DFT results

Q: What does PBE+D3(BJ) give for MoWReS6 (molybdenum tungsten rhenium sulfide) (space group Cm)?
A: The mean distance from Mo to its 6 nearest neighbours is 2.406 Å and the mean distance from W to its 6 nearest neighbours is 2.409 Å.

Task: estimate the r²SCAN result for MoW2O9 (molybdenum tungsten oxide) (space group Cmmm).
Answer: mean distance from Mo to its 6 nearest neighbours 1.898 Å